Computed values

With PBEsol on HSE06 geometries, we obtain for Os on Ga's site in wurtzite GaN [P63mc] (charge 0, spin 1/2, about Cs symmetry, nucleus: Ga with 4 N at 1.93 to 1.95 Å, 3.13 Å from the atom with the most spin, mean of 2 alike) (remark: the isotropic part lacks core polarization) an isotropic hyperfine parameter a(⁶⁹Ga) of -18.8 MHz and a b(⁶⁹Ga) (axial hf term, A∥ = a + 2b) of 3.21 MHz.
Calculations on the Fe–In complex (Fe$_{Ga}$–In$_{Ga}$) in beta-Ga$_{2}$O$_{3}$ (charge +1, spin 2, on the Ga site with 6 O at a mean 2.00 Å and the Ga site with 6 O at a mean 2.00 Å, about C1 symmetry, nucleus: Ga with 6 O at 1.91 to 2.13 Å, 3.03 Å from the atom with the most spin) with r2SCAN on HSE06 geometries (remark: the ground state is unsure; the isotropic part lacks core polarization; in a test radical the isotropic part was over 25% off the all-electron value) yield an isotropic hyperfine parameter a(⁶⁹Ga) of 10.2 MHz and a b(⁶⁹Ga) (axial hf term, A∥ = a + 2b) of 1.01 MHz.